DFT results

## Gd3GaO6 in Cmc21, #36
HSE06, on the structure from r2SCAN, of the electrons alone, at long wavelengths results
birefringence: 0.032
refractive index: 1.951

## Ti2SnO6 in P-31m, #162
DFT (r2SCAN) results
formation energy: -2.79 eV per atom